Calculated properties

α-quartz SiO2(0001) with a silanol number of 9.7 OH/nm² (all geminal), etch step (*O)2SiCl2 + HCl(g) + H2O(g) → (*O)SiCl3 + *OH + H2O(g) (HCl breaking the Si-O back bond, with H2O as the proton's relay), periodic slab with a lateral area of 1.44 nm² by transition-state theory on HSE06-D3(BJ)//r2SCAN+rVV10 with a CCSD(T) cluster correction (remark: r2SCAN+rVV10 missed its lab check on barriers; a lower path may exist; a proton is already shared or passed in the adsorbed state) => log10 of the rate constant of crossing the barrier in s⁻¹ (from the adsorbed state, 25 °C) -26.9, log10 of the rate constant of crossing the barrier in s⁻¹ (from the adsorbed state, 250 °C) -10.6, log10 of the rate constant of crossing the barrier in s⁻¹ (from the adsorbed state, 600 °C) -1.9